[HISS] near-interfacial V_O in an amorphous HfO2/SiO2 bilayer, both layers amorphous, 0.3 Å into the amorphous SiO2 from interface 2, total charge +1, reaction: H in the O vacancy → the vacancy + H on a nearby anion (remark: one path at one site in one model; not checked against measurements): energy barrier from the initial state to the transition state = 2.57 eV, reverse activation energy = 0.10 eV, energy of reaction (final minus initial state) = 2.47 eV
[PBE0-D3(BJ)/SMD//B3LYP-D4 with 12 explicit outer waters] the aqueous equilibrium [Pt(OH)4(H2O)2] + C2H3N3 ⇌ [Pt(C2H3N3)(OH)4(H2O)] + H2O, ligand, in any protonation state: 1,2,4-triazole (remark: not checked against measurements, and ωB97M-V/SMD's mean absolute error on binding constants is 2.5 log units): log10 equilibrium constant (25 °C) = 8.2
[LAK on r2SCAN geometries] amorphous mixed oxide of indium, gallium and zinc in the atomic proportions 1:2:1, O atom (bonded to 3 Ga and 1 Zn; 2.91 Å from the defect) at an O vacancy with one H 3.9 Å away (charge -1; as H on metal; the missing O was bonded to 1 In and 2 Ga; the metals nearest to the vacant site are In at 1.4 Å, Ga at 1.7 Å, Zn at 2.2 Å, Ga at 2.8 Å and Zn at 3.6 Å) (remark: such values missed their lab check; a learned potential made the glass; metals trap two of the electrons, and in HSE06 such forms are almost never as stable as charge +1): oxygen-17 quadrupolar coupling C_Q = 2.24 MHz
[ωB97X-D3(BJ)] gas-phase ligand-exchange reaction Mo(CH2CHCH2)4 + AlH3 → MoH(CH2CHCH2)3 + AlH2(CH2CHCH2): ΔSr(T = 298 K, P = 1 bar) = 79.7 J/(mol K), ΣZPE(products) − ΣZPE(reactants) = -6.8 kJ mol⁻¹
[r2SCAN] amorphous InGaZnO4 with a low mass density of 5.53 g cm⁻³, Ga atom (bonded to 4 O; 3.14 Å from the defect) at an O vacancy with one H 2.2 Å away (charge -1; as H on metal; the missing O was bonded to 2 In and 1 Ga; the metals nearest to the vacant site are In at 1.4 Å, In at 1.9 Å, Ga at 2.9 Å, Zn at 3.0 Å and Ga at 3.1 Å) (remark: not checked against measurements; a learned potential made the glass; it may ionize in a larger cell; metals trap two of the electrons, and in HSE06 such forms are almost never as stable as charge +1; without the cell's charged background, about 0.2 eV higher per unit of positive charge; with the core hole its sign may differ): Ga 1s BE shift (initial state only) vs. mean Ga BE of the defect-free film = -0.18 eV, Ga 1s BE shift (initial state only, same atom, defective minus pristine) = -0.13 eV
[r2SCAN on r2SCAN+rVV10 geometries] hydroxylated wurtzite ZnO(0001), with 5.6 bridging OH per nm², surface Zn atom (bonded to 3 O, and to O of the adsorbate; 1.4 Å below the adsorbate-free surface's top heavy atom) beside intact adsorbed iPrOH, coverage 0.92 per nm² (remark: the slab has an unscreened polarization field; at best metastable, as a reacted form is lower; a bond of the surface opens): Zn Bader charge (ground state) = 1.28 e, net Bader charge of the core-ionized zinc atom, core-hole charge included = 1.88 e
[PBEsol ΔSCF on r2SCAN+rVV10 geometries] bare Ta(110), F atom (bonded to 3 Ta of the surface; one of 4 alike) of reacted hexafluorobutadiene (split into 4 × F (on Ta) and C4F2 (on Ta)), coverage 0.81 per nm² (remark: not checked against measurements; other products may be lower): core-level F 1s binding-energy shift (relative to F bonded to C in gaseous C4F6, a weighted mean over 6 such atoms, after adding the adsorbate-free surface's work function) = -4.23 eV
[HSE06 ΔSCF on r2SCAN geometries] amorphous mixed oxide of indium, gallium and zinc in the atomic proportions 2:1:1, Ga atom (with a share of the trapped electrons; neighbours O at 1.93, 1.93, 2.00 and 2.27 Å; nearest metal Ga at 2.56 Å; 1.59 Å from the defect) at an O vacancy (charge 0; the missing O was bonded to 1 In, 2 Ga and 1 Zn; nearest metals Ga at 1.6 Å, Ga at 1.6 Å, In at 2.2 Å, Zn at 2.4 Å and In at 3.7 Å) (remark: not checked against measurements; a learned potential made the glass): Ga 2p XPS binding energy shift vs. the mean over Ga atoms in the defect-free film = 0.12 eV
[r2SCAN on HSE06 geometries] tetragonal ZrSiO4 (I41/amd), phosphorus dopant on a silicon site, charge 0, spin 1/2, about Cs symmetry, nucleus: O with 1 Si at 1.61 Å and 2 Zr at 2.19 Å, 2.19 Å from the atom with the most spin (remark: this charge is never the stable one; the sign means little, as η is near 1): ¹⁷O nuclear quadrupole coupling e²Qq/h = -2.52 MHz
[RPBE//rev-vdW-DF2] the reaction Al(CH3)F2* → Al(CH3)F* + F* on Pt(111) (remark: this method puts whole depositions too far uphill; a bond is so stretched that an adsorbate may be little more than its pieces): surface reaction energy ΔE, each adsorbate in its own cell = 1.51 eV
[rev-vdW-DF2//r2SCAN+rVV10] glassy HfOF2, reaction HfH2* + F* + H2(g) → HfH3* + HF(g) at a top Hf atom (originally bonded to 6 F), periodic surface cell, 1.39 nm² in area (remark: not checked against measurements; one site of one small amorphous model): ligand-uptake reaction energy = 1.49 eV
[DD-RSH-CAM] tellurobismuthite (Bi2Te3), interstitial palladium (remark: this charge state isn't settled): nearest-neighbour Pd–Te distance, charge state +1 = 2.84 angstrom